Calculations on a substitutional Lu impurity at the Mo site (LuMo) in AlB2-type MoB$_{2}$ (5.56% Lu doping) with PBEsol yield a density of electronic states g(E) within roughly 0.4 eV on either side of the Fermi level of 0.471 states/eV per atom. Calculations on ZnSbI (P2$_{1}$/m, No. 11) with HSE06+D3(BJ) yield a strong-absorption edge at α = 10 × 10⁴ cm⁻¹ of 2.468 eV, a reflectance (589 nm) of 26.97 %, an optical constant n at 589 nm of 3.157, an absorption index k at 589 nm of 0.105, an optical constant n at 193 nm of 1.398 and an absorption index k at 193 nm of 2.106. Calculations on Ga substituting for Co in CoAlSi (F-43m) (1 in 8) with r2SCAN yield a density of electronic states g(E) within roughly 0.4 eV on either side of the Fermi level of 0.525 states/eV per atom. With vdW-DF3-opt1, we obtain for a substitutional Pb impurity at the In site (PbIn) (next to 4 As) in In$_{4}$As$_{3}$Sb (Pmm2, No. 25) (sublattice concentration 1/16) a calculated E$_{LUMO}$ − E$_{HOMO}$ of 0.000 eV.